GGA-PBE run on CuInTe2 (C2/m), (010) surface, 8.3 Å film finished: workfunction = 4.75 eV
PET-OMat-S+D3(BJ) (machine-learned potential) run on MgZnCl4 (C2/m), sheet, 2 layers finished: cleaving energy = 0.21 J/m^2
r²SCAN run on Co4HfZrSi4 (C2/m) finished: volume per atom = 13.2 Å^3/atom
SevenNet-0 (machine-learned potential) run on SnSiO4 (C2221), (110) surface, 15.3 Å film finished: E_surf = 0.50 J/m^2
r²SCAN run on (0001) Cu2Mn surface (P-3m1), slab thickness = 18.7 Å (remark: doubtful: it includes the strain energy of another functional's geometry) finished: E_surf = 1.77 J/m^2
r²SCAN run on CuMn4 (R-3m) finished: electronic DOS in a window of about ±0.2 eV centered on the Fermi energy = 0.997 states/eV per atom
PBE+D3(BJ) run on InGaSe2 (P63mc) (remark: without LO-TO splitting) finished: highest phonon wavenumber at q = 0 (without LO–TO splitting) = 266 cm-1
RPBE run on InAl2P3, (010) film, about 12 Å thick ({110} on the underlying cubic axes), with Sb for the outermost P finished: EA = 4.07 eV
r²SCAN+D3(BJ) run on WNbSe2Te2 (P-6m2), substitutional Sb on the Te site (Sb_Te), 12.5% Sb doping finished: electronic DOS in a window of about ±0.4 eV centered on the Fermi energy = 0.379 states/eV per atom
r²SCAN run on AlCuTi2 (P4/mmm), neutral Cu-on-Al antisite defect (Cu_Al), supercell size: 32 atoms finished: electronic DOS in a window of about ±0.4 eV centered on the Fermi energy = 0.974 states/eV per atom
DFT-LDA run on Pt2Si (I4/mmm), substitutional Bi on the Si site (Bi_Si), 1/8 substitution finished: electronic DOS in a window of about ±0.4 eV centered on the Fermi energy = 0.254 states/eV per atom
GGA-PBE run on ordered TaW0.5Mo0.5C2 (Amm2), neutral Ta vacancy (V_Ta) (site 1 of 2), supercell size: 24 atoms finished: electronic DOS in a window of about ±0.4 eV centered on the Fermi energy = 0.418 states/eV per atom
GGA-PBE run on ordered Ga0.25Al0.75N (R-3m), neutral Ga vacancy (V_Ga), supercell size: 32 atoms (remark: doubtful: the moment doesn't fit the electron count, so bands are partly filled on this k-mesh) finished: total magnetic moment per cell = 0.550 μ_B, maximum atom-resolved spin moment = 0.061 μ_B
GGA-PBEsol run on Al2BAs3 (P3m1), Te substituting for As (next to 1 B), 1 in 12 finished: calculated widest gap in the density of states around EF = 0.397 eV, calculated HOMO-LUMO gap = 0.000 eV
HSE run on ordered As2S1.5Se1.5, 2D slab (remark: doubtful) finished: EA = 4.12 eV
HSE06@PBE run on HAlO2 (Cmc21) finished: calculated electronic band gap = 7.25 eV
GGA-PBE run on TaPtSi2 (Pmn21), (100) surface, 7.0 Å film finished: EA = 4.53 eV
vdW-DF-cx run on (010) HfTiCrN3 surface (Imm2), slab thickness = 6.5 Å finished: magnetic moment per atom = 0.41 Bohr magnetons per atom
GGA-PBE run on CuPt-ordered InAlP2 (R3m) finished: enthalpy of formation = -0.41 eV atom⁻¹
HSE06@PBE run on La4O4SSe (P2/m) finished: calculated electronic band gap = 3.97 eV
EAM (force field) run on (010) ordered W0.5Mo0.5 surface (Cmmm), slab thickness = 11.2 Å finished: E_surf = 2.38 J/m^2
GGA-PBEsol run on ordered Ga0.2Al0.4In0.4Sb (Cm) finished: enthalpy of formation = -0.09 eV atom⁻¹
r²SCAN run on ordered GaP0.25As0.5Sb0.25 (P-42m) finished: ΘD (elastic) = 342.2 K
GGA-PBEsol run on TiSn2S6, sheet finished: cell length a = 3.552 Å, lattice parameter b = 18.69 Å, average nearest-neighbor distance = 2.490 Å, thickness between the outermost atoms = 2.959 Å, Sn–neighbour distance averaged over the 6 closest atoms = 2.554 Å